When Cu7Sn (Fm-3m) is calculated with MACE-MPA-0 (machine-learned potential) (remark: without LO-TO splitting), the maximum zone-center phonon frequency (no LO-TO splitting) is 245 cm-1.

When BaSrFe₄P₂As₂ (Amm2) is calculated with HSE, the calculated bandgap is 0.00 eV.